Simulation summary

Compound; Space group; System; Functional; Remark; Result
SiO2 (amorphous, densified); -; reaction Si-O + H2 → Si-H + H-O of one molecule with one Si-O bond, for one 1.65 Å Si–O bond chosen for its low-energy transition state, attacked Si coordinated by 4 O, leaving O by 2 Si, Si–O–Si angle 124°; r2SCAN+rVV10; "barely checked against measurements; the glass is a bond-switching model; probably about 0.2 eV too low, to judge by coupled cluster on molecules"; "transition-state energy (relative to the free gas and the empty glass) 1.78 eV; activation barrier (from the molecule's lowest state beside the bond) 1.45 eV"
one Sr atom on free-standing monolayer h-BN with a Stone-Wales defect; -; at the transition state for passing through; r2SCAN+rVV10; the atom heals the defect; deformation energy of the sheet 6.83 eV
tungsten carbide; P-6m2; diffusion of interstitial In; RPBE on r2SCAN geometries; not checked against measurements; "migration barrier (within the (001) plane) 1.52 eV; solution energy at the highest saddle (against bulk In) 15.88 eV; energy of the true interstitial above the lowest form, where it takes a host atom's site 1.31 eV; migration barrier as a true interstitial, never resting on a host atom's site 2.94 eV"
Si(100)-(2×1):Cl with one Cl per dimer atom; -; etch step ClF(g) → Cl (on the site's neighbour Si and a further Si) + F (on the site's own Si), with the surface's Si-Si parted, and Si-Cl formed (the first reaction of ClF near the Si-Si dimer bond of (*Si)2(*SiCl)SiCl), in-plane cell area of 1.18 nm²; r2SCAN+rVV10; a state is metallic, and so sensitive to the k-mesh; "zero-point correction to the activation barrier (from the adsorbed state) -0.04 eV; zero-point correction to the transition-state energy (relative to the separated reactants) -0.02 eV"
interstitial H inside the layer in free-standing monolayer GaS; -; -; rev-vdW-DF2; not checked against measurements; binding energy of the free neutral atom to the sheet (positive if bound) 0.83 eV
AlAs (F-43m) with Sn on 6.25% of the Al sites (1.4×10²¹ cm⁻³); -; periodic array of neutral dopants, at the undoped r2SCAN lattice, no spin-orbit coupling; HSE06 on r2SCAN geometries; "not checked against measurements; unreliable, as the coarse k-mesh may polarize the carriers falsely"; "magnetic moment per dopant 0.74 μB; magnetic moment on Sn 0.07 μB; magnetic moment on Sn's neighbors 0.08 μB"
clean rhodium (111) surface; -; "reaction NH2* → NH* + H* (ligand's decomposition on a metal; following NH3 → NH2* + H), surface supercell of 0.99 nm²"; r2SCAN+rVV10; "not checked against measurements; r2SCAN+rVV10's magnetism here may be an artefact"; reaction energy -0.22 eV
zinc-blende ZnS; F-43m; Co on Zn's site, in its lowest form at each charge; HSE06 hybrid DFT; not checked against measurements; "relaxation volume (charge 0) -0.9 Å³; slope of the formation energy with tensile biaxial strain in the (001) plane (charge 0) 4 meV/%; slope of the formation energy with tensile strain under uniaxial stress along [110] (charge 0) 2 meV/%"
a-InGaZnO4 model prepared by cooling at 3 K/ps; -; Zn atom (bonded to 5 O at 1.96 to 2.25 Å), quenched structure 6, no defects; HSE06 on r2SCAN geometries; "such values missed their lab check; a learned potential made the glass"; quadrupole coupling C_Q of ⁶⁷Zn 11.4 MHz
ditungsten carbide; P-31m; K_{W} defect, chemical potentials bounded by the elemental phases or spontaneous vacancy formation, competing compounds not considered; r2SCAN meta-GGA; not checked against measurements; "solution energy (W-rich, K from bulk K) 5.27 eV; solution energy (C-rich, K from bulk K) 5.23 eV"
Si:Hf0.75Zr0.25O2 in the antipolar Pbca phase, 3.12 cation% Si; -; no applied stress, one SQS realization with cell contents Hf23Zr8SiO64; HSE06 on r2SCAN+rVV10 geometries; not checked against measurements; energy relative to the polar Pca21 phase 2.2 meV per formula unit
fluorinated β-Ga2O3(010) with 11.6 F/nm²; -; ligand transfer F* + CH3COCl → Cl* + CH3COF, which hands Cl to a top Ga atom (originally bonded to 3 F and 2 O), cell area 1.37 nm²; r2SCAN+rVV10; "not checked against measurements; the ligand ends on another atom; the surface is metastable, as it has a lower form"; reaction energy (from the separated reactants to the separated products) -0.49 eV
aqueous Nb-O scission with H2O2 as the etching species (no O-O cleavage, NbO(OH)2-ONbO(OH)2 cluster for Nb2O5); -; 3 additional explicit H₂O, etchant at 1 mol L⁻¹, path starting with binding of the new group at the metal center; ωB97M-V/SMD//B3LYP-D4; "this method missed its lab check; no saddle was found, so a constrained structure stands in for it; includes the metal's uptake of water; the metal may hold too few waters; forms with a further bridge, which can be much lower, were left out"; Gibbs energy of the fourth transition state relative to the separated reactants (Nb-O breaks, 25 °C) -18.0 kJ/mol
cubic scandium oxide; Ia-3; Zr_{Sc} defect, on Sc bonded to 6 O at 2.12 Å on average, magnetization 1 μB per cell at charge 0 and 0 μB per cell at charge -1; HSE06 hybrid DFT; one charge is never the lowest (negative U); "mass-weighted displacement ΔQ between the charge states (0/-1) 2.02 amu^½ Å; largest displacement of an atom between the charge states (0/-1) 0.13 Å"
non-crystalline In-Ga oxide of metal composition In:Ga = 1:5; -; "O atom (bonded to 1 In and 2 Ga; 3.67 Å from the defect) at interstitial H (charge -1; as a hydroxyl; nearest metals Ga at 2.5 Å, Ga at 2.5 Å, Ga at 2.6 Å, Ga at 2.6 Å and Ga at 3.0 Å)"; HSE06 on r2SCAN geometries; "such values missed their lab check; a learned potential made the glass; metals trap two of the electrons, and in HSE06 such forms are almost never as stable as charge +1"; quadrupole coupling C_Q of ¹⁷O 4.95 MHz
a bilayer of WSSe (Se-W-S from the bottom) on WSSe (S-W-Se from the bottom) midway between AbA BcB and AbA CaC stacking; -; under a vertical pressure of 4 GPa, sites lettered from the bottom, anions in capitals; DFT-LDA; not checked against measurements; "energy (enthalpy) relative to AbA BcB stacking 42.97 meV per unit cell; interlayer spacing between the facing atomic planes 2.924 Å"